Calculated properties

ZrTiBSe (P-6m2, No. 187) was studied in LDA, where its DOS within ~0.2 eV of EF equals 0.521 states/eV per atom.
BaCoNiAs2 (I-4m2, No. 119) was studied in PBEsol, where its formation energy per atom equals -0.66 eV per atom.